Within transition-state theory with Eckart tunneling on ωB97M-V//ωB97X-D3(BJ), the protonolysis reaction SiH<sub>2</sub>Cl<sub>2</sub>(g) + HCOOH(g) → SiH<sub>2</sub>ClOCHO(g) + HCl(g) (remark: this method missed its lab check on rates) is found to have a log10(k<sub>∞</sub>/k<sub>coll</sub>) at 100 °C of -14.5, a log10(k<sub>∞</sub>/k<sub>coll</sub>) at 200 °C of -12.6, a log10(k<sub>∞</sub>/k<sub>coll</sub>) at 300 °C of -11.3 and a log10(k<sub>∞</sub>/k<sub>coll</sub>) at 400 °C of -10.4.

Within r²SCAN+rVV10, Mg/Ti co-substituted wurtzite GaN with cation-site fractions of 16.7% Mg and 16.7% Ti (cell relaxed to zero stress, single Ga<sub>32</sub>Mg<sub>8</sub>Ti<sub>8</sub>N<sub>48</sub> SQS, all units switched together via the layered hexagonal phase) (remark: not checked against measurements) is found to have a switching barrier E<sub>b</sub> of 248.5 meV per formula unit, an energy of the polarization-reversed state with respect to the starting state, for a fixed dopant arrangement of 1.2 meV per formula unit and a spontaneous polarization P<sub>s</sub> (half the switched charge along c) of 127.3 μC/cm².

Within harmonic transition-state theory on rev-vdW-DF2, the reaction CNH2* → NH2* + C* on Si-terminated NiSi2(111) (remark: this method missed its lab check on barriers) is found to have a log10 of the forward rate coefficient in s⁻¹ at 200 °C of 3.4, a log10 of the forward rate coefficient in s⁻¹ at 300 °C of 5.1, a log10 of the forward rate coefficient in s⁻¹ at 400 °C of 6.3 and a base-10 logarithm of the per-site reverse rate constant in s⁻¹ at 300 °C and unit coverages of 3.3.

Within rev-vdW-DF2, SiH<sub>2</sub>SiH<sub>2</sub> adsorbed on C49 TiSi<sub>2</sub>(021) with Si termination (a < c < b setting) is found to have a q<sub>Bader</sub>(ads) of -0.28 e, a ΔΦ (after minus before adsorption) at one adsorbate per 1.36 nm² of -0.38 eV and a harmonic ν<sub>max</sub> of the adsorbate of 2126 1/cm.

HCHO_ad → CH<sub>2</sub>_ad + O_ad on PtSi (011) (Si-terminated, axes b < a < c) was studied in rev-vdW-DF2 (remark: this method missed its lab check), where its activation energy (E<sub>a</sub>) relative to the adsorbed reactant state equals 1.12 eV and its apparent activation energy relative to the gas-phase reactant equals -0.89 eV.

CH<sub>3</sub>C(CH<sub>2</sub>)NC(CH<sub>3</sub>)NCCH<sub>2</sub>_ad → CH<sub>2</sub>C(CH<sub>2</sub>)NC(CH<sub>3</sub>)NCCH<sub>2</sub>_ad + H_ad on δ-Ni<sub>2</sub>Si (100) (Ni-terminated, axes b < a < c) was studied in rev-vdW-DF2 (remark: not checked against measurements), where its reaction energy with each species adsorbed separately equals 0.27 eV.

Within r²SCAN+rVV10 on rescaled rev-vdW-DF2 geometries, one S atom filling a single Mo vacancy 4.1 Å beneath the Si-terminated (110) facet of Mo<sub>3</sub>Si (remark: the same calculation in rev-vdW-DF2 missed its lab check on pure metals) is found to have an E<sub>sub</sub> (S from H<sub>2</sub>S(g) − H<sub>2</sub>(g), Mo to Mo(s)) of 1.95 eV.

Within DFT (r2SCAN), an O atom (bonded to 2 In and 2 Zn; 2.74 Å from the defect) at an O vacancy (charge +2; the missing O was bonded to 1 In, 1 Ga and 2 Zn; nearest metals Zn at 2.0 Å, Ga at 2.1 Å, In at 2.3 Å, Zn at 2.8 Å and Zn at 3.0 Å) in a-In–Ga–Zn–O with cation ratio In:Ga:Zn = 5:1:6 (remark: not checked against measurements; a learned potential made the glass; without the cell's charged background, about 0.2 eV higher per unit of positive charge; with the core hole its sign may differ) is found to have an initial-state ΔBE(O 1s) vs. the O mean in the defect-free film of 0.19 eV and an O 1s binding energy shift in the initial-state approximation, relative to the same atom without the defect of 0.53 eV.